Crystal & Space group & Functional & Result \\
\hline
Co2 Mg1 Ti1 & P4/mmm & r2SCAN & distance between the nearest magnesium and cobalt atoms 2.58 Å; distance between the nearest titanium and cobalt atoms 2.58 Å \\
V$_{2}$MoRu$_{5}$ & Fmm2 & r2SCAN & distance between the nearest vanadium and ruthenium atoms 2.47 Å; distance between the nearest molybdenum and ruthenium atoms 2.57 Å; shortest Ru–Ru bond length 2.65 Å \\
AgCuScF$_{6}$ & C2/c & r2SCAN+U & distance between the nearest copper and fluorine atoms 1.93 Å; distance between the nearest scandium and fluorine atoms 1.97 Å; distance between the nearest silver and fluorine atoms 2.36 Å \\
Y2CuFeO6 & P21/c & r2SCAN+U & distance between the nearest iron and oxygen atoms 1.97 Å; distance between the nearest copper and oxygen atoms 1.98 Å; distance between the nearest yttrium and oxygen atoms 2.24 Å \\
Sc$_{5}$AuSb$_{2}$ & Pbam & r2SCAN & distance between the nearest scandium and gold atoms 2.71 Å; distance between the nearest scandium and antimony atoms 2.98 Å \\
Sc$_{2}$ZrRu$_{3}$ & P-3m1 & r2SCAN & distance between the nearest scandium and ruthenium atoms 2.77 Å; distance between the nearest zirconium and ruthenium atoms 2.78 Å \\
Cs$_{2}$Th(BO$_{3}$)$_{2}$ & R-3m & r2SCAN & distance between the nearest boron and oxygen atoms 1.38 Å; distance between the nearest thorium and oxygen atoms 2.32 Å; distance between the nearest cesium and oxygen atoms 3.08 Å \\
C$_{12}$H$_{8}$Cl$_{2}$MnN$_{4}$ & P2$_{1}$/c & r2SCAN+rVV10 & distance between the nearest carbon and hydrogen atoms 1.08 Å; distance between the nearest carbon and nitrogen atoms 1.16 Å; shortest C–C bond length 1.38 Å; distance between the nearest manganese and nitrogen atoms 2.30 Å; distance between the nearest manganese and chlorine atoms 2.51 Å \\